Computed values

Ag1 Cu1 O4 Pd1 (space group Imma) by HSE06 (remark: doubtful: it includes the strain energy of another functional's geometry) → formation energy from the elements -0.25 eV/atom
Cl1 H1 O1 Sr1 (space group P6$_{3}$mc) by SevenNet-l3i5 (machine-learned potential) → volume per atom 19.2 A^3/atom
Ca1 N5 Zr4 (space group I4/m) by PBEsol → volume per atom 12.1 A^3/atom
Ge1 Hf1 Ru1 (space group P$\bar{6}$m2), using the NbRuGe cell parameters by PET-OMAD-S (machine-learned potential) → modulus of rigidity (Hill average) 68.35 GPa, E$_{VRH}$ 186.8 GPa, C11 371.1 GPa, C12 225.4 GPa, C13 146.7 GPa, C33 341.2 GPa
Al1 Au2 Zr1 (space group Fm$\bar{3}$m) by LDA → volume per atom 17.3 A^3/atom
Au1 Cu5 (space group Pmmn), uniaxial [001] strain of +1.5% by TM → calculated bandgap 0.00 eV
RhNi3Cu4 (space group I4/mmm), at 20 GPa by LDA → density of states within about 0.2 eV of the Fermi energy 1.499 states/eV per atom, DOS spin polarization near E$_{F}$ -16.24 %, maximum site-projected spin moment 0.195 μB
urea (CH4N2O) (space group P-421m) by rMGGAC → reciprocal of the direction-averaged inverse hole effective mass 5.045 m_e
Hg2CuTi-type Ti$_{2}$FeGa by rVV10 → density of states within about 0.2 eV of the Fermi energy 1.678 states/eV per atom, average band velocity magnitude at E$_{F}$ 1.504 10⁵ m/s
Ag2HgSiSeTe3 (space group P1) by PBEsol → volume per atom 29.0 A^3/atom
Ba2 O3 Zn1 (space group P$\bar{3}$m1) by LDA → lowest zone-center optical phonon frequency (negative if imaginary) -56.15 cm⁻¹
In3 P2 Sb1 (space group I4/mmm), under 2 GPa pressure by HISS → volume per atom 22.3 A^3/atom